1. diffusion of the interstitial O along the metastable form of the coincidence interface of Al3Sc(111) with N-terminated wurtzite AlN(000-1), commensurate 4:13 interface supercell, rotated 13.9°, AlN strained 3.2%/3.2%: DFT (PBEsol) (remark: the same calculation in r2SCAN missed its lab check; an idealized interface; the clean interface may be only metastable) energy barrier to migration along [10$\bar{1}$] 1.27 eV, energy barrier to migration along [$\bar{1}$2$\bar{1}$] 1.27 eV, lowest-direction migration energy relative to bulk 0.84 eV, migration barrier in the easiest direction minus the bulk's, plus the segregation energy -1.20 eV
2. NTa (space group P$\bar{6}$m2), interstitial Cr diffusion: RPBE on r2SCAN geometries (remark: not checked against measurements) migration energy in the (001) plane 3.15 eV, upper limit on the migration energy for diffusion in all three dimensions 3.64 eV, solution energy at the highest saddle point, relative to bulk Cr 11.51 eV
3. IrO$_2$ (space group P4$_2$/mnm), interstitial Pd diffusion: RPBE on r2SCAN geometries (remark: not checked against measurements) activation energy for migration in the [001] direction 0.16 eV, 3D migration barrier 1.69 eV, solution energy at the highest saddle point, relative to bulk Pd 5.42 eV
4. Re (space group P63/mmc), Cd migration by the vacancy mechanism, on Re's site, paired with a vacancy of Re: PBEsol on r2SCAN geometries (remark: not checked against measurements) migration energy in the (001) plane 1.88 eV, upper limit on the migration energy for diffusion in all three dimensions 2.04 eV, highest saddle-point energy for solute jumps, relative to the most stable solute–vacancy pair 1.23 eV, E$_b$(solute–vacancy), with E$_b$ > 0 for attraction 0.39 eV
5. diffusion of the interstitial H along the Σ5 (001) twist grain boundary in diamond-cubic Si, charge -1: HSE06 hybrid DFT (remark: not checked against measurements; no finite-size charge correction; a filled level lies in the conduction band, so the defect's own charge may not be the cell's) energy barrier to migration along [$\bar{1}$30] 1.31 eV, lowest-direction migration energy relative to bulk 0.33 eV
6. wurtzite GaN, interstitial Mo diffusion, path: the lowest for long-range travel within one plane, charge +3: DD-r2SCAN (remark: a change of spin could lower the barrier; a doubtful electronic state; not checked against measurements) activation energy for migration 2.22 eV, volume of migration, defined as +∂E$_m$/∂p 3.7 Å^3
7. RuAl (space group Pm-3m), Bi migration by the vacancy mechanism, on Ru's site, paired with a vacancy of Ru: PBEsol on r2SCAN geometries (remark: not checked against measurements; an upper bound; activation energies built on it missed their lab check) 3D migration barrier 2.55 eV, highest saddle-point energy for solute jumps, relative to the most stable solute–vacancy pair 1.86 eV
8. MoSi$_2$ (space group I4/mmm), Co diffusion by exchange with a vacancy, on the Si sublattice, in a pair with one Si vacancy: PBEsol on r2SCAN geometries (remark: not checked against measurements; a lower resting form in this method isn't counted; an upper bound; activation energies built on it missed their lab check) migration energy in the (001) plane 0.54 eV, upper limit on the migration energy for diffusion in all three dimensions 2.12 eV
9. CW (space group P$\bar{6}$m2), interstitial Cd diffusion: r2SCAN meta-GGA (remark: not checked against measurements) migration energy in the (001) plane 1.53 eV, upper limit on the migration energy for diffusion in all three dimensions 4.04 eV, solution energy at the highest saddle point, relative to bulk Cd 16.29 eV, energy of the true interstitial relative to the lowest-energy configuration, in which it occupies a host site 0.42 eV, activation energy for migration as a true interstitial, with no stop on a host atom's site 3.82 eV
10. Si$_2$Ti (space group Cmcm), Sc diffusion by exchange with a vacancy, Ti-site substitution plus Ti vacancy, a < c < b cell convention: r2SCAN meta-GGA (remark: not checked against measurements; an upper bound; activation energies built on it missed their lab check) activation energy for migration in the [001] direction 5.27 eV, upper limit of the migration energy within the (010) plane 5.64 eV, upper limit on the migration energy for diffusion in all three dimensions 6.63 eV, highest saddle-point energy for solute jumps, relative to the most stable solute–vacancy pair 4.67 eV
11. AlRh (space group Pm$\bar{3}$m), Sn diffusion by exchange with a vacancy, begun from Sn on an Rh site and an Rh vacancy, lowest pair configuration with Sn relocated to an Al site: PBEsol on r2SCAN geometries (remark: not checked against measurements; an upper bound; activation energies built on it missed their lab check) 3D migration barrier 3.57 eV, highest saddle-point energy for solute jumps, relative to the most stable solute–vacancy pair 1.08 eV
12. zincblende SZn (space group F$\bar{4}$3m), diffusion of S-site N via S vacancies, path: the lowest for long-range travel, charge +1: HSE06 hybrid DFT (remark: not checked against measurements) activation energy for migration 2.78 eV, volume of migration, defined as +∂E$_m$/∂p 7.6 Å^3, lowest slope of migration energy vs. tensile biaxial strain in the (001) plane among hop orientations -190 meV/%, dE_m/dε for in-plane biaxial strain, (001) plane (ε > 0 in tension, max. over orientations) 104 meV/%, smallest signed change in migration barrier per unit tensile strain over all orientations, uniaxial stress along [110] -97 meV/%, maximum strain derivative of the migration barrier over orientations, uniaxial stress along [110] (tensile strain positive) 83 meV/%
13. C$_2$SiTi$_3$ (space group P6$_3$/mmc), interstitial Be diffusion: r2SCAN meta-GGA (remark: not checked against measurements) migration energy in the (001) plane 0.86 eV, upper limit on the migration energy for diffusion in all three dimensions 4.76 eV, solution energy at the highest saddle point, relative to bulk Be 1.22 eV
14. anatase O$_2$Ti, interstitial Au diffusion, path: the lowest for long-range travel, charge +3: HSE06 hybrid DFT (remark: not checked against measurements) activation energy for migration 1.88 eV, volume of migration, defined as +∂E$_m$/∂p 3.2 Å^3, rate of change of the diffusion barrier with equibiaxial tensile strain in the (001) plane 21 meV/%, smallest signed change in migration barrier per unit tensile strain over all orientations, uniaxial stress along [100] -82 meV/%, maximum strain derivative of the migration barrier over orientations, uniaxial stress along [100] (tensile strain positive) 99 meV/%
15. NV$_2$ (space group P$\bar{3}$1m), Sn diffusion by exchange with a vacancy, on the V sublattice, in a pair with one V vacancy: RPBE on r2SCAN geometries (remark: not checked against measurements; activation energies built on it missed their lab check) activation energy for migration in the [001] direction 3.47 eV, upper limit on the migration energy for diffusion in all three dimensions 3.47 eV, highest saddle-point energy for solute jumps, relative to the most stable solute–vacancy pair 3.41 eV
16. AlCTa$_2$ (space group P6$_3$/mmc), interstitial Ni diffusion: RPBE on r2SCAN geometries (remark: not checked against measurements) migration energy in the (001) plane 0.88 eV, upper limit on the migration energy for diffusion in all three dimensions 7.00 eV, solution energy at the highest saddle point, relative to bulk Ni 0.94 eV
17. theta-Al$_2$O$_3$, diffusion of O-site C via O vacancies, path: the lowest for long-range travel along one line, charge -2: DD-r2SCAN (remark: not checked against measurements) activation energy for migration 4.07 eV
18. Hf (space group P6$_3$/mmc), interstitial Cr diffusion: PBEsol on r2SCAN geometries (remark: not checked against measurements; activation energies built on it missed their lab check) activation energy for migration in the [001] direction 0.15 eV, 3D migration barrier 0.44 eV
19. NbSi$_2$ (space group P6$_2$22), Zn diffusion by exchange with a vacancy, on the Si sublattice, in a pair with one Si vacancy: optB86b-vdW on r2SCAN geometries (remark: not checked against measurements; activation energies built on it missed their lab check) activation energy for migration in the [001] direction 0.75 eV, upper limit on the migration energy for diffusion in all three dimensions 0.78 eV, highest saddle-point energy for solute jumps, relative to the most stable solute–vacancy pair 0.75 eV
20. CZr (space group Fm$\bar{3}$m), Sb diffusion by exchange with a vacancy, on the C sublattice, in a pair with one C vacancy: optB86b-vdW on r2SCAN geometries (remark: not checked against measurements; activation energies built on it missed their lab check) 3D migration barrier 3.47 eV, highest saddle-point energy for solute jumps, relative to the most stable solute–vacancy pair 2.98 eV
21. cubic AsB, diffusion of B-site Si via B vacancies, path: the lowest for long-range travel, charge -2: DFT (PBEsol) (remark: not checked against measurements) activation energy for migration 3.40 eV, volume of migration, defined as +∂E$_m$/∂p 2.2 Å^3, lowest slope of migration energy vs. tensile biaxial strain in the (001) plane among hop orientations -99 meV/%, dE_m/dε for in-plane biaxial strain, (001) plane (ε > 0 in tension, max. over orientations) 73 meV/%, smallest signed change in migration barrier per unit tensile strain over all orientations, uniaxial stress along [110] -55 meV/%, maximum strain derivative of the migration barrier over orientations, uniaxial stress along [110] (tensile strain positive) 58 meV/%
22. Ta4N5 (space group I4/m), W migration by the interstitial mechanism: RPBE on r2SCAN geometries (remark: not checked against measurements) activation energy for migration in the [001] direction 4.60 eV, upper limit on the migration energy for diffusion in all three dimensions 4.63 eV, solution energy at the highest saddle point, relative to bulk W 7.59 eV
23. CHf (space group Fm$\bar{3}$m), Pd diffusion by exchange with a vacancy, on the C sublattice, in a pair with one C vacancy: RPBE on r2SCAN geometries (remark: not checked against measurements; activation energies built on it missed their lab check) 3D migration barrier 3.38 eV, highest saddle-point energy for solute jumps, relative to the most stable solute–vacancy pair 1.70 eV
24. N$_2$TaTi (space group I4$_1$/amd), Zn diffusion by exchange with a vacancy, ordered alloy, substitutional on the N site, paired with a N vacancy: PBEsol on r2SCAN geometries (remark: not checked against measurements; activation energies built on it missed their lab check) activation energy for migration in the [010] direction 2.74 eV, upper limit on the migration energy for diffusion in all three dimensions 2.75 eV, highest saddle-point energy for solute jumps, relative to the most stable solute–vacancy pair 1.71 eV